First-principles data

* Ir(OH)(H2O)5²⁺ (aq), singlet octahedral complex: B3LYP-D4/C-PCM with no outer waters Ir–OH distance 1.996 Å, length of the shortest Ir–OH₂ bond 2.063 Å, longest Ir–water bond distance 2.134 Å